Computed values

- CdSiP2 (I-42d), (110) face, 18.0 Å thick: HSE06 theoretical smallest valence-to-conduction band gap at the same k-point 1.896 eV; vs observed: bulk CdSiP2 (chalcopyrite, I-42d): smallest direct gap 2.75 eV (300 K, electroreflectance)
- tetragonal CsAgCl2, (100) face, 5.0 Å thick: HSEsol theoretical smallest valence-to-conduction band gap at the same k-point 4.193 eV
- RbLi2SbBr6 (R-3): HSE06 theoretical smallest valence-to-conduction band gap at the same k-point 3.765 eV, harmonic average of the effective mass of holes over crystal directions 2.718 m0
- strontium calcium indium arsenide (Sr2CaIn2As4) (C2/m): HISS theoretical smallest valence-to-conduction band gap at the same k-point 0.943 eV, harmonic average of the effective mass of holes over crystal directions 0.486 m0
- NbGaF6 (Fm-3m), (001) surface, 4.5 Å film: HSE06 theoretical smallest valence-to-conduction band gap at the same k-point 5.149 eV
- GeBi2S4 (R-3m), sheet, 2 layers: HSE06 theoretical smallest valence-to-conduction band gap at the same k-point 1.319 eV
- francium sodium phosphide (FrNa2P) (Pmmn): r2SCAN theoretical smallest valence-to-conduction band gap at the same k-point 0.508 eV
- cesium silver rhodium fluoride (Cs2AgRhF6) (Fm-3m), (110) face, 6.2 Å thick: HSE06 theoretical smallest valence-to-conduction band gap at the same k-point 3.155 eV
- Ga2Al2NP3 (Cm), (010) face, 3.7 Å thick: r²SCAN+SOC theoretical smallest valence-to-conduction band gap at the same k-point 2.818 eV
- zirconium tin sulfide (ZrSnS4) (P21), (100) face, 6.2 Å thick: GW (G0W0@r²SCAN) theoretical smallest valence-to-conduction band gap at the same k-point 3.428 eV
- indium bismuth selenide (InBiSe2) (R3m), (11-20) face, 4.2 Å thick: HSEsol theoretical smallest valence-to-conduction band gap at the same k-point 2.294 eV
- Mg2CdS2Se (Cmc21), (010) face, 10.7 Å thick: LDA theoretical smallest valence-to-conduction band gap at the same k-point 2.225 eV